| compound | case | theory | remark | energy of the molecule beside the bond before it reacts (relative to the free gas and the empty glass) [eV] |
|---|---|---|---|---|
| amorphous Si36F8O68 representing fluorosilicate glass (SiOF) with 7 at.% F | reaction Si-F + H2O → Si-OH + HF of one molecule with one Si-F bond, for a single 1.58 Å bond judged typical, the attacked silicon binding fluorine at 1.58 Å and three oxygen atoms at 1.60, 1.60 and 1.63 Å, the leaving fluorine binding 1 Si | r²SCAN on r²SCAN+rVV10 geometries | not checked against measurements; the glass is a bond-switching model | -0.33 |
| non-crystalline SiCN hydrogenated to 39 at.% H (cell formula Si36N22C28H54) | reaction Si-N + CH3OH → Si-OCH3 + H-N of one molecule with one Si-N bond, one site selected as typical, initial bond length 1.77 Å, attacked Si linked to 1 N and 3 C, leaving-group N to 3 Si at 113° and 119° to the bond being broken | r²SCAN+rVV10 | not checked against measurements; the glass is a bond-switching model | -0.41 |
| porous organosilicate glass (SiCOH) with two methyl groups to three Si (modelled as Si27C18O45H54) | reaction Si-O + NH3 → Si-NH2 + H-O of one molecule with one Si-O bond, at one 1.62 Å bond picked as typical, with the attacked Si bonded to 3 O and 1 C, and the leaving O to 2 Si at an angle of 141° to the bond | rev-vdW-DF2 on r²SCAN+rVV10 geometries | not checked against measurements; the glass is a bond-switching model | -0.27 |
| PSG with a 1:8 P:Si atomic ratio (modeled as Si32P4O74) | reaction P-O + HF → P-F + H-O of one molecule with one P-O bond, for cleavage of one typical 1.56 Å bond between the P under attack (bound to 4 O) and the departing O (bound to 1 P and 1 Si, bond angle 143°) | r²SCAN on r²SCAN+rVV10 geometries | not checked against measurements; the glass is a bond-switching model | -0.50 |